DFT results

Sn3CuAu2 (P-31m, trigonal) by r2SCAN → average DOS within approximately ±0.4 eV of the Fermi level 0.332 states/eV per atom
SnLiSr (P63/mmc, hexagonal) by vdW-DF2 → average DOS within approximately ±0.4 eV of the Fermi level 0.324 states/eV per atom
ZrSnSe4 (Imma), neutral Zr-on-Sn antisite, 24-atom cell by rSCAN → average DOS within approximately ±0.4 eV of the Fermi level 0.183 states/eV per atom
ZrNb3C4 (R-3m), N substituting for C (next to 6 Nb), 1 in 16 by PBE → average DOS within approximately ±0.4 eV of the Fermi level 0.308 states/eV per atom